HSE06 predicts that Mn$_{2}$RhIn [F$\bar{4}$3m, #216] (in the unit cell of Mn$_{2}$CoIn) has a calculated energy gap of 0.0 eV. GW (G0W0 from r²SCAN) predicts that Pb2Sb2O7 [Imma] has a calculated energy gap of 3.2 eV.